| compound | case | functional | remark | C_Q (e²qQ/h) of ¹¹⁵In [MHz] | quadrupolar asymmetry |
|---|---|---|---|---|---|
| low-density a-InGaZnO4 model with ρ = 5.24 g·cm⁻³ | In atom (bonded to 5 O; 3.44 Å from the defect) at interstitial H (charge -1; as H on metal; nearest metals Ga at 1.6 Å, Zn at 1.7 Å, In at 3.3 Å, Ga at 3.4 Å and In at 3.4 Å) | DFT-r2SCAN | such values missed their lab check, which had only other elements; a learned potential made the glass; usually not the lowest form at this charge | -288 | 0.56 |